Within TM, a (110)-oriented surface of ytterbium(II) bromide (YbBr2) (space group Pbcn, no. 60) (slab thickness = 10.1 Å) (remark: doubtful: it includes the strain energy of another functional's geometry) is found to have a surface energy γ of 0.26 J m-2. Within HSE06, a (001)-oriented TaNi6Cu5 surface (space group P2/m, no. 10) (slab thickness = 6.1 Å) (remark: doubtful: it includes the strain energy of another functional's geometry) is found to have a surface energy γ of 1.56 J m-2. a (11-20)-oriented Zr2Ni3CuGa2 surface (space group P3m1, no. 156) (slab thickness = 4.1 Å) was studied in r2SCAN, where its surface energy γ equals 1.95 J m-2. Within r²SCAN+rVV10, a (001)-oriented TiTa surface (space group P4/nmm, no. 129) (slab thickness = 12.9 Å) (remark: doubtful: it includes the strain energy of another functional's geometry) is found to have a surface energy γ of 1.81 J m-2. The (100) surface of SrPd2GaSn (space group P4/nmm) (4.6 Å film) was studied in LDA (remark: doubtful: it includes the strain energy of another functional's geometry), where its surface energy γ equals 1.03 J m-2. Within PET-MAD-S 1.6 (machine-learned potential), a (110)-oriented Sc2ZnAl surface (space group P4/mmm, no. 123) (slab thickness = 4.7 Å) is found to have a surface energy γ of 1.46 J m-2. Within r2SCAN, the (110) surface of Ca2PdIn (space group P4/mmm) (7.4 Å film) is found to have a surface energy γ of 0.79 J m-2. a (11-20)-oriented BaSrPtGe surface (space group R3m, no. 160) (slab thickness = 8.8 Å) was studied in PBEsol, where its surface energy γ equals 0.65 J m-2.